Computed values

optB88-vdW run on Ru2Al3 (I4/mmm), (110) surface, 8.7 Å film finished: DOS within ~0.2 eV of EF = 0.480 states/eV per atom
PBEsol+SOC run on orthorhombic TaMo₂ReSe₈ (Pmm2) finished: DOS within ~0.4 eV of EF = 0.422 states/eV per atom
r2SCAN meta-GGA run on tetragonal CaMgLaAg (P4mm), lithium substitutional on magnesium (Li_Mg), 1/8 substitution finished: lattice parameter a = 3.812 Å, cell parameter along the c axis = 7.917 Å, mean distance between the dopant and its 14 nearest neighbours = 3.631 Å, relative variation of the volume per atom = -0.051 %
r2SCAN meta-GGA run on tetragonal TaWMo₂ (P4/mmm), neutral missing tantalum atom (v_Ta), vs. pure elements, 32 atoms/cell finished: E_form = 5.08 eV